DFT results

Nb/θ-TaN(0001) (single adatom, clean Ta-terminated surface) by r2SCAN+rVV10 (remark: this method missed its lab check on barriers; the program warned about an electronic state; the slab's magnetism may be an artefact) -> hopping diffusion barrier E<sub>hop</sub> along the lowest-barrier direction 0.165 eV